{"formula": "Pd2Al3", "sg": "P-3m1", "case": "O at a vacancy of Pd near Pd on Al's site, replacing one 1a Al atom", "xc": "PBEsol + defect scattering theory", "remark": "not checked against measurements; less reliable, as a host atom has left its site; probably only metastable against splitting into two defects", "isotropic average of the dilute-limit defect resistivity per at.% [μΩ cm per at.%]": 35.4}